| Crystal | System | Theory | r(Zn–O) for the bond made in the reaction [Å] | Mayer bond order of the Zn–O bond formed in the reaction |
|---|---|---|---|---|
| pre-reaction complex of the gas-phase ligand exchange Hf(CH₃O)₄ + Zn(C₂H₅)₂ → Hf(C₂H₅)(CH₃O)₃ + Zn(C₂H₅)(CH₃O) | multiplicity: singlet | ωB97X-D3(BJ) | 2.47 | 0.08 |